crystal, space group, case, method, polarization extinction ratio (PER) of the wire grid at 193 nm [dB], WGP transmittance at 193 nm [%]
Zn2TiSnN4, "Pmn21, no. 31", -, "Meep, on r2SCAN with the gap of HSE06", 29.8, 27
Ca2LuTaN4, P2/c, -, "Meep, on r2SCAN with the gap of HSE06", 35.5, 26
SrMg2N2, "P-3m1, no. 164", -, "Meep, on r2SCAN with the gap of HSE06", 40.9, 26
Y2AlTeSeBr3Cl2, "C2/c, no. 15", -, "Meep, on r2SCAN with the gap of HSE06", 51.2, 28
Cs3Y2ScSe3S3, "Cm, no. 8", -, "Meep, on r2SCAN with the gap of HSE06", 39.9, 26
SbOF, P4/nmm, -, "Meep, on r2SCAN+rVV10 with the gap of HSE06", 28.4, 28
CsBiO2, "C2/c, no. 15", -, "Meep, on r2SCAN+rVV10 with the gap of HSE06", 33.5, 30
SrCa6Pd3O12, P2/c, -, "Meep, on r2SCAN with the gap of HSE06", 38.5, 27
beta-antimony dioxide, -, -, "Meep, on r2SCAN+rVV10 with the gap of HSE06", 29.4, 25
Hf2Zr2C3Cl2, "P-3m1, no. 164", -, "Meep, on r2SCAN+D4", 35.3, 26
calcium magnesium nitride (CaMg2N2), "P-3m1, no. 164", -, "Meep, on r2SCAN with the gap of HSE06", 37.6, 26
ScGaTi2TaSbO12, "Cm, no. 8", -, "Meep, on r2SCAN with the gap of HSE06", 29.9, 31
Bi2PdGeSb2O12, "P312, no. 149", -, "Meep, on r2SCAN+rVV10 with the gap of HSE06", 41.6, 27
orthorhombic zinc tin nitride, "Pna21, no. 33", -, "Meep, on r2SCAN with the gap of HSE06", 35.2, 27
CaDy3Ni6P6O2, P4mm, "gap: HSE06, wavelength: 193, period: 100, width: 30, height: 150", "Meep, on r2SCAN", 32.8, 28
rhenium triboride (ReB3), "P-6m2, no. 187", "gap: HSE06, wavelength: 193, period: 100, width: 30, height: 150", "Meep, on PBEsol", 31.4, 26